Simulation summary

At the GGA-PBE level, MgZnSe₂ (magnesium zinc selenide) [R-3m, No. 166] (under uniaxial strain of +1% in the [0001] direction) (remark: doubtful: the gap is so narrow that the bands may be inverted) shows a reciprocal of the direction-averaged inverse hole effective mass of 0.590 m_0.